WNiSi, (001)-oriented slab, ≈10-Å-thick layer with the outermost W substituted by Co, indices in the ordered crystal's lattice basis / DFT-LDA / theoretical VBM–CBM gap 0.0 eV
hexagonal lanthana (P-3m1) / HISS+SOC / theoretical VBM–CBM gap 5.9 eV [experimental value: band gap 6.0 eV]
tetragonal Al2PBi (I-42d) / PBEsol+D3(BJ) / theoretical VBM–CBM gap 0.8 eV
cubic BaCuAs(001) surface (P213), slab thickness = 13.2 Å / HSE / theoretical VBM–CBM gap 1.3 eV